First-principles data

Within r2SCAN meta-GGA, wurtzite AlN with 8.33% La on the cation sublattice ((0001) film at -3% biaxial strain, one quasi-random Al44La4N48 cell, single domain) (remark: not checked against measurements) is found to have a piezoelectric constant e33 of 0.97 C/m², a piezoelectric constant e31 of -0.71 C/m², a piezoelectric constant e15 of -0.64 C/m² and a piezoelectric constant e31,f of a clamped film of -0.99 C/m². wurtzite AlN with In on 8.33% of the cation sites ((0001) film at 0% biaxial strain, one quasi-random Al44In4N48 cell, single domain) was studied in r2SCAN+rVV10 (remark: not checked against measurements), where its piezoelectric constant e33 equals 1.44 C/m², its piezoelectric constant e31 equals -0.60 C/m², its piezoelectric constant e15 equals -0.34 C/m² and its piezoelectric constant e31,f of a clamped film equals -1.01 C/m². polar orthorhombic (Pca21) ZrO2 with Ga on 6.25% of the cation sites and compensating vacancies on 1.56% of the O sites ((111) film at 0% biaxial strain, one quasi-random Zr30Ga2O63 cell, single domain, axis 1 the long one and 3 along the polarization as counted from fluorite) was studied in DFT (PBEsol) (remark: not checked against measurements), where its piezoelectric constant e33 equals -1.31 C/m², its piezoelectric constant e31 equals -1.10 C/m², its piezoelectric constant e32 equals -1.87 C/m², its piezoelectric constant e15 equals -0.22 C/m² and its piezoelectric constant e24 equals 1.01 C/m². Within r2SCAN+rVV10, wurtzite GaN with Mg on 12.5% of the cation sites and Ti on 12.5% of the cation sites (stress-free, one quasi-random Ga36Mg6Ti6N48 cell, single domain) (remark: not checked against measurements) is found to have a piezoelectric constant e33 of 1.11 C/m², a piezoelectric constant e31 of -0.44 C/m², a piezoelectric constant e15 of -0.24 C/m² and a piezoelectric constant e31,f of a clamped film of -0.83 C/m². orthorhombic Pca2_1 ZrO₂ doped with Ge on 6.25% of the cation sites, with uncompensated vacancies on 3.12% of the O sites (stress-free, one quasi-random Zr30Ge2O62 cell, single domain, axis 1 the long one and 3 along the polarization as counted from fluorite) was studied in DFT (PBEsol) (remark: not checked against measurements; functionals disagree widely), where its piezoelectric constant e33 equals -1.77 C/m². Within DFT (PBEsol), polar orthorhombic (Pca21) ZrO2 with Ge on 6.25% of the cation sites, with the dopants filling adjacent cation planes in turn, normal to the polar phase's b axis (stress-free, Zr30Ge2O64 cell, single domain, axis 1 the long one and 3 along the polarization as counted from fluorite) (remark: not checked against measurements) is found to have a piezoelectric constant e33 of -1.94 C/m², a piezoelectric constant e31 of -1.77 C/m², a piezoelectric constant e32 of -2.03 C/m², a piezoelectric constant e15 of -0.36 C/m² and a piezoelectric constant e24 of 0.89 C/m². Within DFT (PBEsol), wurtzite Al₀.₇₅Sc₀.₂₅N with 16.7% Ga on the cation sublattice ((0001) film at +3% biaxial strain, one quasi-random Al28Sc12Ga8N48 cell, single domain) (remark: not checked against measurements) is found to have a piezoelectric constant e33 of 3.09 C/m², a piezoelectric constant e31 of -0.59 C/m², a piezoelectric constant e15 of -0.12 C/m² and a piezoelectric constant e31,f of a clamped film of -2.74 C/m². polar Pca2₁ Hf₀.₅Zr₀.₅O₂ containing Co on 6.25% of cation sites together with compensating O-site vacancies on 3.12% of O sites (stress-free, one quasi-random Hf15Zr15Co2O62 cell, single domain, axis 1 the long one and 3 along the polarization as counted from fluorite) was studied in r2SCAN+rVV10 (remark: not checked against measurements), where its piezoelectric constant e33 equals -0.90 C/m², its piezoelectric constant e31 equals -0.71 C/m², its piezoelectric constant e32 equals -1.21 C/m², its piezoelectric constant e15 equals 0.05 C/m² and its piezoelectric constant e24 equals 0.61 C/m². Within HSE06 hybrid DFT, polar Pca2₁ Hf₀.₅Zr₀.₅O₂ containing Mg on 6.25% of cation sites together with compensating O-site vacancies on 3.12% of O sites (stress-free, one quasi-random Hf15Zr15Mg2O62 cell, single domain, axis 1 the long one and 3 along the polarization as counted from fluorite) (remark: not checked against measurements) is found to have a piezoelectric constant e33 of -0.70 C/m², a piezoelectric constant e31 of -1.04 C/m², a piezoelectric constant e32 of -1.10 C/m², a piezoelectric constant e15 of -0.07 C/m² and a piezoelectric constant e24 of 0.60 C/m². wurtzite-structure AlN with an overall cation-site Y fraction of 8.33% and the dopants placed only in every other basal plane (stress-free, Al44Y4N48 cell, single domain) was studied in r2SCAN meta-GGA (remark: not checked against measurements), where its piezoelectric constant e33 equals 1.55 C/m², its piezoelectric constant e31 equals -0.60 C/m², its piezoelectric constant e15 equals -0.35 C/m² and its piezoelectric constant e31,f of a clamped film equals -1.10 C/m². Within r2SCAN meta-GGA, wurtzite GaN with 8.33% Y on the cation sublattice ((0001) film at +3% biaxial strain, one quasi-random Ga44Y4N48 cell, single domain) (remark: not checked against measurements) is found to have a piezoelectric constant e33 of 1.47 C/m², a piezoelectric constant e31 of -0.20 C/m², a piezoelectric constant e15 of -0.11 C/m² and a piezoelectric constant e31,f of a clamped film of -0.66 C/m². orthorhombic Pca2_1 ZrO₂ doped with Ge on 3.12% of the cation sites, with uncompensated vacancies on 1.56% of the O sites (stress-free, one quasi-random Zr31GeO63 cell, single domain, axis 1 the long one and 3 along the polarization as counted from fluorite) was studied in r2SCAN meta-GGA (remark: not checked against measurements), where its piezoelectric constant e33 equals -1.49 C/m², its piezoelectric constant e31 equals -1.87 C/m², its piezoelectric constant e32 equals -1.91 C/m², its piezoelectric constant e15 equals -0.38 C/m² and its piezoelectric constant e24 equals 0.72 C/m². Within DFT (PBEsol), ZrO₂ (Pca2₁) doped with Si at 6.25% of the cation sublattice ((111) film at -1% biaxial strain, one quasi-random Zr30Si2O64 cell, single domain, axis 1 the long one and 3 along the polarization as counted from fluorite) (remark: not checked against measurements) is found to have a piezoelectric constant e33 of -1.89 C/m², a piezoelectric constant e31 of -1.42 C/m², a piezoelectric constant e32 of -1.94 C/m², a piezoelectric constant e15 of -0.18 C/m² and a piezoelectric constant e24 of 0.97 C/m². Pca2₁ HfO₂ with Y on 6.25% and Ta on 6.25% of the cation sites ((001) film at -2% biaxial strain, one quasi-random Hf28Y2Ta2O64 cell, single domain, axis 1 the long one and 3 along the polarization as counted from fluorite) was studied in r2SCAN+rVV10 (remark: not checked against measurements), where its piezoelectric constant e33 equals -0.84 C/m², its piezoelectric constant e31 equals -0.92 C/m², its piezoelectric constant e32 equals -1.47 C/m², its piezoelectric constant e15 equals -0.02 C/m² and its piezoelectric constant e24 equals 0.82 C/m². wurtzite AlN with 33.3% Sc on the cation sublattice ((0001) film at 0% biaxial strain, one quasi-random Al32Sc16N48 cell, single domain) was studied in r2SCAN meta-GGA (remark: not checked against measurements), where its piezoelectric constant e33 equals 2.42 C/m², its piezoelectric constant e31 equals -0.72 C/m², its piezoelectric constant e15 equals -0.23 C/m² and its piezoelectric constant e31,f of a clamped film equals -2.21 C/m². Within DFT (PBEsol), Pca2₁ HfO₂ with La on 6.25% and Nb on 6.25% of the cation sites ((001) film at -2% biaxial strain, one quasi-random Hf28La2Nb2O64 cell, single domain, axis 1 the long one and 3 along the polarization as counted from fluorite) (remark: not checked against measurements) is found to have a piezoelectric constant e33 of -0.90 C/m², a piezoelectric constant e31 of -1.01 C/m², a piezoelectric constant e32 of -1.35 C/m², a piezoelectric constant e15 of -0.02 C/m² and a piezoelectric constant e24 of 0.93 C/m². Hf₀.₅Zr₀.₅O₂ (Pca2₁) doped with Ge at 6.25% of the cation sublattice ((111) film at 0% biaxial strain, one quasi-random Hf15Zr15Ge2O64 cell, single domain, axis 1 the long one and 3 along the polarization as counted from fluorite) was studied in DFT (PBEsol) (remark: not checked against measurements), where its piezoelectric constant e33 equals -1.74 C/m², its piezoelectric constant e31 equals -2.34 C/m², its piezoelectric constant e32 equals -1.83 C/m², its piezoelectric constant e15 equals -0.44 C/m² and its piezoelectric constant e24 equals 0.82 C/m². Within r2SCAN meta-GGA, wurtzite GaN with Mg on 16.7% of the cation sites and Zr on 16.7% of the cation sites ((0001) film at 0% biaxial strain, one quasi-random Ga32Mg8Zr8N48 cell, single domain) (remark: not checked against measurements) is found to have a piezoelectric constant e33 of 1.71 C/m², a piezoelectric constant e31 of -0.49 C/m², a piezoelectric constant e15 of -0.26 C/m² and a piezoelectric constant e31,f of a clamped film of -1.24 C/m². O-substituted wurtzite AlN (anion-site fraction 6.25%) with compensating cation vacancies (cation-site fraction 2.08%) ((0001) film at 0% biaxial strain, Al47N45O3 cell, single domain) was studied in r2SCAN meta-GGA (remark: not checked against measurements), where its piezoelectric constant e33 equals 1.43 C/m², its piezoelectric constant e31 equals -0.62 C/m², its piezoelectric constant e15 equals -0.31 C/m² and its piezoelectric constant e31,f of a clamped film equals -1.03 C/m². Within r2SCAN meta-GGA, wurtzite AlN alloyed with Ca and Zr at 8.33% and 8.33% of the cation sites, respectively ((0001) film at 0% biaxial strain, one quasi-random Al40Ca4Zr4N48 cell, single domain) (remark: not checked against measurements) is found to have a piezoelectric constant e33 of 1.68 C/m², a piezoelectric constant e31 of -0.63 C/m², a piezoelectric constant e15 of -0.35 C/m² and a piezoelectric constant e31,f of a clamped film of -1.29 C/m². Within r2SCAN meta-GGA, wurtzite Al₀.₇₅Sc₀.₂₅N in which Si replaces 8.33% of the cations and C replaces 8.33% of the anions (stress-free, one quasi-random Al32Sc12Si4C4N44 cell, single domain) (remark: not checked against measurements) is found to have a piezoelectric constant e33 of 2.34 C/m², a piezoelectric constant e31 of -0.70 C/m², a piezoelectric constant e15 of -0.22 C/m² and a piezoelectric constant e31,f of a clamped film of -1.89 C/m². Within HSE06 hybrid DFT, wurtzite AlN alloyed with Zn and Ti at 16.7% and 16.7% of the cation sites, respectively (stress-free, one quasi-random Al32Zn8Ti8N48 cell, single domain) (remark: not checked against measurements) is found to have a piezoelectric constant e33 of 1.57 C/m², a piezoelectric constant e31 of -0.52 C/m², a piezoelectric constant e15 of -0.22 C/m² and a piezoelectric constant e31,f of a clamped film of -1.16 C/m². wurtzite Al0.67Sc0.33N with B on 16.7% of the cation sites ((0001) film at -3% biaxial strain, one quasi-random Al24Sc16B8N48 cell, single domain) was studied in r2SCAN meta-GGA (remark: not checked against measurements), where its piezoelectric constant e33 equals 1.17 C/m², its piezoelectric constant e31 equals -0.82 C/m², its piezoelectric constant e15 equals -0.40 C/m² and its piezoelectric constant e31,f of a clamped film equals -1.39 C/m². polar orthorhombic (Pca21) Hf0.5Zr0.5O2 with Co on 9.38% of the cation sites and compensating vacancies on 4.69% of the O sites (stress-free, one quasi-random Zr15Hf14Co3O61 cell, single domain, axis 1 the long one and 3 along the polarization as counted from fluorite) was studied in r2SCAN+rVV10 (remark: not checked against measurements), where its piezoelectric constant e33 equals -0.96 C/m², its piezoelectric constant e31 equals 0.19 C/m², its piezoelectric constant e32 equals -1.12 C/m², its piezoelectric constant e15 equals 0.27 C/m² and its piezoelectric constant e24 equals 0.95 C/m².